| crystal | symmetry | system | method | remark | average defect scattering rate of 2 THz phonons from mass contrast alone [ns⁻¹] | average defect scattering rate of 3 THz phonons from mass contrast alone [ns⁻¹] | average defect scattering rate of 4 THz phonons from mass contrast alone [ns⁻¹] | average defect scattering rate of 6 THz phonons from mass contrast alone [ns⁻¹] | average defect scattering rate of 8 THz phonons from mass contrast alone [ns⁻¹] | average defect scattering rate of 12 THz phonons from mass contrast alone [ns⁻¹] |
|---|---|---|---|---|---|---|---|---|---|---|
| 4H-silicon carbide | P6₃mc, hexagonal | carbon-site bismuth, 4H polytype, C(h) site, q = +1, no phonon-carrier scattering, defect concentration 1×10²⁰ cm⁻³ | PBEsol (partly with r2SCAN force constants) + T-matrix and Boltzmann transport | the same calculation in r2SCAN missed its lab check on dopants that give free carriers; from a small supercell, whose images affect the defect strongly | 7.5 | 140 | 790 | 95 | 59 | 89 |